| compound | space group | case | functional | remark | result |
|---|---|---|---|---|---|
| indium nickel fluoride (InNiF6) | R-3, rhombohedral | substitutional Pb on the In site (Pb_In), substituted fraction x = 1/4 | r²SCAN+rVV10 | - | net spin moment of the cell 11 μB; largest spin moment on one atom 2.212 μB |
| Ca2AgZn5 | P21/m | neutral Ag interstitial, 32-atom cell, from the pure elements | HSE06 | doubtful: it includes the strain energy of another functional's geometry | formation energy 0.55 eV |
| copper tin bromide (Cu2SnBr6) | R-3, rhombohedral | two-dimensional (2D) nanosheet, 1L | HSE06+D3 | - | mean distance to the nearest neighbour 2.411 Å; height between the outermost atoms 3.106 Å; lattice constant a 6.779 Å |
| Ga4Al4P7As | Cm, monoclinic | substitutional C on the P site (C_P) (site 6 of 7), substituted fraction x = 1/21 | HSE06 | - | substitution energy 2.98 eV |